First-principles data

With transition-state theory on optB88-vdW//r2SCAN+rVV10, we obtain for the reaction O-H* + HfCp(OMe)3 → O-Hf(C5H5)(OMe)2* + MeOH (HfCp(OMe)3 = (cyclopentadienyl)trimethoxohafnium) on amorphous TiO2 with 4.1 OH/nm² (1.46 nm² cell, gas at 10 Pa) (remark: r2SCAN+rVV10 missed its lab check on sticking probabilities; one patch of a glass that a learned potential made; with estimated vibrations) a kB T² d ln k/dT for the reaction from the adsorbed state at 250 °C of 0.28 eV, a log10 of the first-order rate constant for reaction of the adsorbed species, in s⁻¹, at 250 °C of 10.1, a decadic logarithm of the reverse reaction rate constant, k in s⁻¹, at 250 °C of 8.0 and a log10 of the reaction probability at 250 °C of 0.0.

With transition-state theory on rev-vdW-DF2//r2SCAN+rVV10, we obtain for the reaction Si-H* + SiMe3(NMe2) → Si-SiMe3* + HNMe2 (SiMe3(NMe2) = (dimethylamino)trimethylsilane) on Si(100)-(2×1) with two H per dimer, one on each dimer atom (1.18 nm² cell, gas at 10 Pa) (remark: this method missed its lab check on sticking probabilities) a kB T² d ln k/dT for the reaction from the adsorbed state at 250 °C of 1.29 eV, a log10 of the first-order rate constant for reaction of the adsorbed species, in s⁻¹, at 250 °C of -1.4, a decadic logarithm of the reverse reaction rate constant, k in s⁻¹, at 250 °C of 0.7 and a log10 of the reaction probability at 250 °C of -15.0.

Calculations on the reaction O-H* + HfCl4 → O-HfCl3* + HCl at a full inhibitor layer of acetic acid (bound by AcOH + OH* → C2H3O2* + H2O; 5.4 per nm²), less one molecule per cell, on amorphous Al2O3 with 7.2 OH/nm² (1.11 nm² cell, gas at 10 Pa) with transition-state theory on HSE06-D3(BJ)//r2SCAN+rVV10 (remark: not checked against measurements; one patch of a glass that a learned potential made; the reference layer relaxed to a lower form; the slab has a lower form; with estimated vibrations) yield a kB T² d ln k/dT for the reaction from the adsorbed state at 250 °C of 1.92 eV, a log10 of the first-order rate constant for reaction of the adsorbed species, in s⁻¹, at 250 °C of -5.4 and a log10 of the reaction probability at 250 °C of -6.1.

With transition-state theory on optB88-vdW//r2SCAN+rVV10, we obtain for the reaction O-H* + SiMe3(NMe2) → O-SiMe3* + HNMe2 (SiMe3(NMe2) = (dimethylamino)trimethylsilane) on SiO2(101) (α-cristobalite, 4.9 single SiOH/nm²) (1.63 nm² cell, gas at 10 Pa) (remark: r2SCAN+rVV10 missed its lab check on sticking probabilities) a kB T² d ln k/dT for the reaction from the adsorbed state at 250 °C of 0.69 eV, a log10 of the first-order rate constant for reaction of the adsorbed species, in s⁻¹, at 250 °C of 4.8, a decadic logarithm of the reverse reaction rate constant, k in s⁻¹, at 250 °C of 3.5 and a log10 of the reaction probability at 250 °C of -2.7.

With transition-state theory on rev-vdW-DF2//r2SCAN+rVV10, we obtain for the reaction OH* + AcOH → OAc* + H2O (AcOH = acetic acid) on TiN(111), with a full layer of O in the places of the next N, and H on one O in three (0.93 nm² cell, gas at 10 Pa) (remark: this method missed its lab check on sticking probabilities; a lower path may exist; the saddle may be that of another motion) a kB T² d ln k/dT for the reaction from the adsorbed state at 250 °C of 2.58 eV, a log10 of the first-order rate constant for reaction of the adsorbed species, in s⁻¹, at 250 °C of -12.6, a decadic logarithm of the reverse reaction rate constant, k in s⁻¹, at 250 °C of -10.1 and a log10 of the reaction probability at 250 °C of -22.0.

Calculations on the reaction O-H* + MoO2Cl2 → O-MoO2Cl* + HCl at a full inhibitor layer of trimethoxy(propyl)silane (bound by Si(nPr)(OMe)3 + H* → SiC5H13O2* + CH4O; 2.5 per nm²), less one molecule per cell, on amorphous HfO2 with 6.7 OH per nm² (1.19 nm² cell, gas at 10 Pa) with transition-state theory on ωB97M-V//r2SCAN+rVV10 (remark: not checked against measurements; an unconfirmed saddle; one patch of a glass that a learned potential made; with estimated vibrations) yield a kB T² d ln k/dT for the reaction from the adsorbed state at 400 °C of 0.99 eV, a log10 of the first-order rate constant for reaction of the adsorbed species, in s⁻¹, at 400 °C of 5.8, a decadic logarithm of the reverse reaction rate constant, k in s⁻¹, at 400 °C of 10.2 and a log10 of the reaction probability at 400 °C of -0.3.

Calculations on the reaction C4H9S* + H2 → BuSH + H* at a full inhibitor layer of butanethiol (bound by BuSH + OH* → C4H9S* + H2O; 3.1 per nm²) on amorphous Ta2O5 with 4.7 OH/nm² (1.27 nm² cell, gas at 10 Pa) with transition-state theory on rev-vdW-DF2//r2SCAN+rVV10 (remark: r2SCAN+rVV10 missed its lab check on layers' densities and losses; one patch of a glass that a learned potential made; the slab has a lower form) yield a kB T² d ln k/dT for the reaction from the adsorbed state at 250 °C of 1.15 eV, a log10 of the first-order rate constant for reaction of the adsorbed species, in s⁻¹, at 250 °C of -0.2, a decadic logarithm of the reverse reaction rate constant, k in s⁻¹, at 250 °C of 9.6, a −kB d ln k_des/d(1/T) of the gaseous product at 250 °C of 0.60 eV, a 250 °C desorption rate constant of the gaseous product, as log10(k/s⁻¹) of 12.1 and a log10 of the reaction probability at 250 °C of -14.3.

Calculations on the reaction N-H* + MoCl5 → N-MoCl4* + HCl on a-Si3N4 with 4.3 F/nm² and 4.3 NH/nm² (1.16 nm² cell, gas at 10 Pa) with transition-state theory on HSE06-D3(BJ)//r2SCAN+rVV10 (remark: r2SCAN+rVV10 missed its lab check on sticking probabilities; its edge-sharing tetrahedra may be unusually reactive; one patch of a glass that a learned potential made; the slab has a lower form) yield a kB T² d ln k/dT for the reaction from the adsorbed state at 250 °C of 0.77 eV, a log10 of the first-order rate constant for reaction of the adsorbed species, in s⁻¹, at 250 °C of 5.7, a decadic logarithm of the reverse reaction rate constant, k in s⁻¹, at 250 °C of 3.2 and a log10 of the reaction probability at 250 °C of -1.9.

With transition-state theory on optB88-vdW//r2SCAN+rVV10, we obtain for the reaction [C5H6O2]H* + TiCl4 → [C5H6O2]TiCl3* + HCl at a full inhibitor layer of acetylacetone (enol) (bound by Hacac → C5H7O2* + ½ H2; 2.5 per nm²) on bare Ru(0001) (1.57 nm² cell, gas at 10 Pa) (remark: not checked against measurements; from a constrained structure, not a true saddle; the top may be a constrained point on the way into the layer; with estimated vibrations) a kB T² d ln k/dT for the reaction from the adsorbed state at 250 °C of 0.24 eV, a log10 of the first-order rate constant for reaction of the adsorbed species, in s⁻¹, at 250 °C of 10.8 and a log10 of the reaction probability at 250 °C of -1.0.

Calculations on the reaction Mo(NMe2)4 → Mo(NMe2)3* + NMe2* (Mo(NMe2)4 = tetrakis(dimethylamido)molybdenum) at a full inhibitor layer of acetic acid (bound by AcOH → C2H3O* + O* + ½ H2; 3.9 per nm²), less one molecule per cell, on clean Mo(110) (1.54 nm² cell, gas at 10 Pa) with transition-state theory on optB88-vdW//r2SCAN+rVV10 (remark: not checked against measurements; each molecule is taken to wait as the bound ion; its electronic state is in doubt; the adsorbed precursor is ionized, so this holds only at about one per cell; with estimated vibrations) yield a kB T² d ln k/dT for the reaction from the adsorbed state at 250 °C of 0.34 eV, a log10 of the first-order rate constant for reaction of the adsorbed species, in s⁻¹, at 250 °C of 6.2 and a log10 of the forward turnover frequency in s⁻¹ at 250 °C, neglecting the reverse reaction of 4.1.

With transition-state theory on r2SCAN+rVV10, we obtain for the reaction Hf(OtBu)4 → C16H35HfO4* + H* (by C-H scission; Hf(OtBu)4 = tetrakis(tert-butoxo)hafnium) at a full inhibitor layer of ethanol (bound by EtOH → C2H5O* + ½ H2; 6.7 per nm²), less one molecule per cell, on bare W(110) (1.48 nm² cell, gas at 10 Pa) (remark: not checked against measurements; an unconfirmed saddle; the inhibitors move aside, over an unknown barrier; the reference layer relaxed to a lower form; with estimated vibrations) a kB T² d ln k/dT for the reaction from the adsorbed state at 250 °C of 1.77 eV, a log10 of the frequency factor for reaction of the adsorbed molecule in s⁻¹ at 250 °C of 9.7, a log10 of the first-order rate constant for reaction of the adsorbed species, in s⁻¹, at 250 °C of -7.3, a decadic logarithm of the reverse reaction rate constant, k in s⁻¹, at 250 °C of 5.8 and a log10 of the reaction probability at 250 °C of -20.2.

With transition-state theory on optB88-vdW//r2SCAN+rVV10, we obtain for the reaction CoCp2 → C10H9Co* + H* (by C-H scission; CoCp2 = bis(cyclopentadienyl)cobalt) at a full inhibitor layer of (dimethylamino)trimethylsilane (bound by SiMe3(NMe2) → SiC5H14N* + ½ H2; 2.0 per nm²) on clean Co(0001) (1.47 nm² cell, gas at 10 Pa) (remark: not checked against measurements; its electronic state is in doubt; the inhibitors move aside, over an unknown barrier; with estimated vibrations) a kB T² d ln k/dT for the reaction from the adsorbed state at 250 °C of 0.33 eV, a log10 of the first-order rate constant for reaction of the adsorbed species, in s⁻¹, at 250 °C of 8.0 and a decadic logarithm of the reverse reaction rate constant, k in s⁻¹, at 250 °C of 6.2.

With transition-state theory on rev-vdW-DF2//r2SCAN+rVV10, we obtain for the reaction MoO2Cl2 → MoO2Cl* + Cl* at a full inhibitor layer of ethanol (bound by EtOH → C2H5O* + ½ H2; 4.2 per nm²), less one molecule per cell, on bare Pt(111) (1.67 nm² cell, gas at 10 Pa) (remark: not checked against measurements; a lower path may exist; from a constrained structure, not a true saddle; the top may be a constrained point on the way into the layer; with estimated vibrations) a kB T² d ln k/dT for the reaction from the adsorbed state at 400 °C of 0.87 eV, a log10 of the first-order rate constant for reaction of the adsorbed species, in s⁻¹, at 400 °C of 7.1, a decadic logarithm of the reverse reaction rate constant, k in s⁻¹, at 400 °C of 6.7 and a log10 of the forward turnover frequency in s⁻¹ at 400 °C, neglecting the reverse reaction of -1.0.

Calculations on the reaction HfCl4 → HfCl3* + Cl* at a full inhibitor layer of ethanol (bound by EtOH → C2H5O* + ½ H2; 4.7 per nm²), less one molecule per cell, on clean Cu(111) (1.48 nm² cell, gas at 10 Pa) with transition-state theory on r2SCAN+rVV10 (remark: not checked against measurements; includes a rearrangement of the surface; the inhibitors move aside, over an unknown barrier; with estimated vibrations) yield a kB T² d ln k/dT for the reaction from the adsorbed state at 250 °C of 0.46 eV, a log10 of the frequency factor for reaction of the adsorbed molecule in s⁻¹ at 250 °C of 13.1, a log10 of the first-order rate constant for reaction of the adsorbed species, in s⁻¹, at 250 °C of 8.7 and a log10 of the forward turnover frequency in s⁻¹ at 250 °C, neglecting the reverse reaction of 4.1.

Calculations on the reaction MoO2Cl* + H2 → MoHO2* + HCl on hydroxylated monoclinic ZrO2(-111), with 4.5 bridging OH per nm², carrying the product of O-H* + MoO2Cl2 → O-MoO2Cl* + HCl (1.33 nm² cell, gas at 10 Pa) with transition-state theory on HSE06-D3(BJ)//r2SCAN+rVV10 (remark: not checked against measurements; the precursor's own reaction is doubtful) yield a kB T² d ln k/dT for the reaction from the adsorbed state at 250 °C of 1.65 eV, a log10 of the first-order rate constant for reaction of the adsorbed species, in s⁻¹, at 250 °C of -4.2, a decadic logarithm of the reverse reaction rate constant, k in s⁻¹, at 250 °C of 9.8, a −kB d ln k_des/d(1/T) of the gaseous product at 250 °C of 0.23 eV, a 250 °C desorption rate constant of the gaseous product, as log10(k/s⁻¹) of 12.6 and a log10 of the reaction probability at 250 °C of -17.2.

Calculations on the reaction O-H* + HfI4 → O-HfI3* + HI on amorphous WO3 surface bearing 4.1 OH groups per square nanometer, a model of the native oxide on W metal (1.46 nm² cell, gas at 10 Pa) with transition-state theory on r2SCAN+rVV10 (remark: this method missed its lab check on sticking probabilities; one patch of a glass that a learned potential made) yield a kB T² d ln k/dT for the reaction from the adsorbed state at 250 °C of 0.52 eV, a log10 of the frequency factor for reaction of the adsorbed molecule in s⁻¹ at 250 °C of 12.3, a log10 of the first-order rate constant for reaction of the adsorbed species, in s⁻¹, at 250 °C of 7.4, a decadic logarithm of the reverse reaction rate constant, k in s⁻¹, at 250 °C of 5.9 and a log10 of the reaction probability at 250 °C of -0.1.

With transition-state theory on rev-vdW-DF2//r2SCAN+rVV10, we obtain for the reaction [C2H5O]* + HfCl4 → Cl* + [C2H5O]HfCl3 at a full inhibitor layer of ethanol (bound by EtOH + OH* → C2H5O* + H2O; 5.6 per nm²), less one molecule per cell, on Cu2O(100) model of the Cu native oxide, with 5.6 bridging OH sites per nm² (1.43 nm² cell, gas at 10 Pa) (remark: not checked against measurements; from a constrained structure, not a true saddle; with estimated vibrations) a kB T² d ln k/dT for the reaction from the adsorbed state at 250 °C of 0.86 eV, a log10 of the first-order rate constant for reaction of the adsorbed species, in s⁻¹, at 250 °C of 4.9 and a log10 of the reaction probability at 250 °C of -6.3.

Calculations on the reaction Ru(chd)(CO)3 → Ru(chd)(CO)2* + CO* (with further changes of bonds; Ru(chd)(CO)3 = tricarbonyl(1,3-cyclohexadiene)ruthenium) on bare C54-TiSi2(001) (1.57 nm² cell, gas at 10 Pa) with transition-state theory on r2SCAN+rVV10 (remark: this method missed its lab check on sticking probabilities; includes a rearrangement of the surface; other bonds change too; the adsorbed molecule has a nearly broken bond; the slab has a lower form; with estimated vibrations) yield a kB T² d ln k/dT for the reaction from the adsorbed state at 250 °C of 0.72 eV, a log10 of the frequency factor for reaction of the adsorbed molecule in s⁻¹ at 250 °C of 13.1 and a log10 of the first-order rate constant for reaction of the adsorbed species, in s⁻¹, at 250 °C of 6.2.